{"compound": "FePd", "space_group": "R-3m", "system": "(10-10) surface, 3.9 Å film", "method": "DFT (PBEsol)", "mean nearest-neighbour distance [Å]": 2.464, "separation of the film's two opposite outermost atomic planes [Å]": 2.865, "minimum interatomic distance [Å]": 2.310}
{"compound": "F4FeMg", "space_group": "Cmmm, No. 65", "system": "(010) slab, 10.3 Å film", "method": "DFT (PBEsol)", "mean nearest-neighbour distance [Å]": 1.974, "separation of the film's two opposite outermost atomic planes [Å]": 9.620, "minimum interatomic distance [Å]": 1.909}
{"compound": "W2Mo2STe7", "space_group": "Pm", "system": "sheet, 2 layers", "method": "PBE+D3(BJ)", "mean nearest-neighbour distance [Å]": 2.655, "thickness t measured between outermost atomic centres [Å]": 23.89, "average layer spacing d_avg [Å]": 13.28}
{"compound": "Bi3Pt2Sb", "space_group": "R-3, No. 148", "system": "(0001) slab, 4.0 Å film", "method": "DFT (PBEsol)", "mean nearest-neighbour distance [Å]": 2.822, "separation of the film's two opposite outermost atomic planes [Å]": 1.984, "minimum interatomic distance [Å]": 2.796}
{"compound": "CaIn2P2", "space_group": "P63/mmc, No. 194", "system": "(11-20) slab, 6.0 Å film", "method": "DFT (PBEsol)", "mean nearest-neighbour distance [Å]": 2.562, "separation of the film's two opposite outermost atomic planes [Å]": 4.206, "minimum interatomic distance [Å]": 2.443}
{"compound": "PtTe2", "space_group": "P-3m1, No. 164", "system": "(11-20) slab, 10.1 Å film", "method": "DFT (PBEsol)", "mean nearest-neighbour distance [Å]": 2.602, "separation of the film's two opposite outermost atomic planes [Å]": 7.942, "minimum interatomic distance [Å]": 2.581}
{"compound": "hcp Co", "space_group": "P63/mmc", "system": "(0001) surface, 9.9 Å film", "method": "DFT (PBEsol)", "mean nearest-neighbour distance [Å]": 2.404, "separation of the film's two opposite outermost atomic planes [Å]": 7.848, "minimum interatomic distance [Å]": 2.393}
{"compound": "OPb4S3", "system": "free-standing 2D crystal", "method": "DFT (PBEsol)", "mean nearest-neighbour distance [Å]": 2.569, "thickness t measured between outermost atomic centres [Å]": 2.437, "lattice parameter a [Å]": 6.716, "average bond length from O to its 4 closest atoms [Å]": 2.463, "average bond length from S to its 4 closest atoms [Å]": 2.746}
{"compound": "CuPt-ordered As2GaIn", "space_group": "R3m, No. 160", "system": "(11-20) slab, 4.2 Å film", "method": "DFT (PBEsol)", "mean nearest-neighbour distance [Å]": 2.464, "separation of the film's two opposite outermost atomic planes [Å]": 2.799, "minimum interatomic distance [Å]": 2.413}
{"compound": "GeNi2", "space_group": "P63/mmc, No. 194", "system": "(11-20) slab, 4.0 Å film", "method": "DFT (PBEsol)", "mean nearest-neighbour distance [Å]": 2.416, "separation of the film's two opposite outermost atomic planes [Å]": 2.235, "minimum interatomic distance [Å]": 2.390}
{"compound": "As4Ga5P", "space_group": "R3m, No. 160", "system": "(11-20) slab, 4.0 Å film", "method": "DFT (PBEsol)", "mean nearest-neighbour distance [Å]": 2.367, "separation of the film's two opposite outermost atomic planes [Å]": 2.553, "minimum interatomic distance [Å]": 2.287}
{"compound": "B2CoW2", "space_group": "Immm, No. 71", "system": "(100) slab, 6.3 Å film", "method": "DFT (PBEsol)", "mean nearest-neighbour distance [Å]": 2.023, "separation of the film's two opposite outermost atomic planes [Å]": 4.668, "minimum interatomic distance [Å]": 1.762}
{"compound": "NbS4Se4W3", "space_group": "Cm, No. 8", "system": "free-standing 2D crystal, 1 layer", "method": "r²SCAN+D3(BJ)", "mean nearest-neighbour distance [Å]": 2.451, "thickness t measured between outermost atomic centres [Å]": 3.434, "lattice parameter a [Å]": 6.583, "length of lattice vector b [Å]": 11.37}
{"compound": "B8CrMn", "space_group": "C2/m, No. 12", "system": "(100) slab, 5.4 Å film", "method": "DFT (PBE)", "mean nearest-neighbour distance [Å]": 1.759, "separation of the film's two opposite outermost atomic planes [Å]": 4.481, "minimum interatomic distance [Å]": 1.614}
{"compound": "CoNiPd2", "space_group": "Pmm2, No. 25", "system": "(110) slab, 6.4 Å film", "method": "DFT (PBEsol)", "mean nearest-neighbour distance [Å]": 2.473, "separation of the film's two opposite outermost atomic planes [Å]": 4.393, "minimum interatomic distance [Å]": 2.427}
{"compound": "AlBi2Ga", "space_group": "P3m1, No. 156", "system": "(11-20) slab, 8.9 Å film", "method": "DFT (PBEsol)", "mean nearest-neighbour distance [Å]": 2.722, "separation of the film's two opposite outermost atomic planes [Å]": 7.309, "minimum interatomic distance [Å]": 2.701}